Within HSE06, a 2D slab of ordered SnSe₀.₅Te₀.₅ is found to have an ionisation energy of 4.2 eV.
Ag₂Pd₅S in I4mm, No. 107 was studied in r²SCAN (remark: without LO-TO splitting), where its highest phonon wavenumber at q = 0 (without LO–TO splitting) equals 341 cm-1.
Within HSE06, Zn₄Au₅Ge in P4/mmm, No. 123 is found to have a DOS within ~0.2 eV of E_F of 0.191 states/eV per atom.
Ga₃W₂Ti in Cmmm, No. 65 was studied in PBEsol, where its DOS within ~0.2 eV of E_F equals 0.562 states/eV per atom.
Within HISS, GaNi₂Co in P4/mmm, No. 123 is found to have a DOS within ~0.2 eV of E_F of 0.311 states/eV per atom, a spin polarization near the Fermi level of -12.87 % and a highest spin moment of any atom of 1.933 μ_B.
Within PBEsol+DMFT, NiPt₅Fe₆ in Immm, No. 71 is found to have a largest screened d-shell local moment in the paramagnetic phase of 2.502 μ_B and a max. instantaneous d moment of 2.761 μ_B.
Within PBEsol, InPd₄Mn₂P in R-3m, No. 166 is found to have a formation energy of -0.3 eV/atom.
Within r²SCAN, L12 Ni3Fe in Pm-3m (+3% biaxial strain in the (111) plane) is found to have a DOS within ~0.2 eV of E_F of 0.586 states/eV per atom, an average electron speed at the Fermi level of 3.684 10⁵ m/s, a spin polarization near the Fermi level of -56.33 %, a highest spin moment of any atom of 3.230 μ_B, an energy relative to the unstrained structure of 25.30 meV per atom and an avg. in-plane stress (+ = tension) of 11.62 GPa. Experimentally, unstrained Ni3Fe (Cu3Au type, Pm-3m) has an ordered moment of 2.99 μB (for Fe, ordered state).
Within MEAM (force field), bcc Pb (uniaxial ε_[001] = +1%, ε_⊥ = 0) is found to have an energy relative to the unstrained structure of 0.439 meV per atom and a σ (uniaxial, tension positive) of 0.504 GPa.
Au4Ga3Sb in I4/mmm (on the lattice of Au4Sn3Sb) was studied in BEEF-vdW, where its DOS within ~0.2 eV of E_F equals 0.426 states/eV per atom.
Within HSE06+D3, AlGaS2 in Cm is found to have an atomic volume of 22 Å³/atom.
Within PET-MAD-S 1.6 (machine-learned potential), KSnP in P63mc is found to have an atomic volume of 29 Å³/atom.